BaCuInSn2 [Imm2] by r2SCAN+SOC → E_f -0.45 eV/atom
tetragonal Hf1 Li3 Ti2 [P4/mmm] by PET-OMat-S (machine-learned potential) → E_f 0.47 eV/atom
trigonal ordered Ga₀.₁₂₅Al₀.₈₇₅Sb [P3m1] by DFT (r2SCAN) → E_f -0.26 eV/atom
LaRuSn3 [I4mm] by vdW-DF-cx → E_f -0.45 eV/atom
orthorhombic Co3 Ge1 In2 [Cmmm] by DFT-PBEsol → E_f 0.00 eV/atom
cubic cobalt digermanide [Fm3̄m] by SCAN → E_f -0.15 eV/atom
hexagonal Au1 Cu1 Ga2 O4 [P6̄m2] by hybrid DFT (HSE06) → E_f -1.31 eV/atom
tetragonal Mg1 Sc2 Zr1 [P4/mmm] by PET-MAD-S 1.6 (machine-learned potential) → E_f -0.02 eV/atom
hexagonal Mo1 N4 Ta3 [P6̄m2] by DFT-PBEsol → E_f -1.12 eV/atom
tetragonal Ba1 Mn1 Si1 [P4/nmm] by vdW-DF-cx (remark: doubtful: it includes the strain energy of another functional's geometry) → E_f -0.20 eV/atom
Li2Ba2ZrSe4S [Cm] by optB88-vdW (remark: doubtful: it includes the strain energy of another functional's geometry) → E_f -1.76 eV/atom
tetragonal Al2 Pt1 Sr1 Zn1 [I4mm] by hybrid DFT (HSE06) → E_f -0.67 eV/atom